Computed values

r2SCAN meta-GGA gives tetragonal AuRuY$_{2}$ [P4/mmm, No. 123] a resistivity times mean free path along worst axis of 14.8 ×10⁻¹⁶ Ω m².

r2SCAN meta-GGA predicts that hexagonal NiTi$_{2}$Sb$_{2}$ [P6$_{3}$/mmc, No. 194] has a resistivity times mean free path along worst axis of 54.3 ×10⁻¹⁶ Ω m².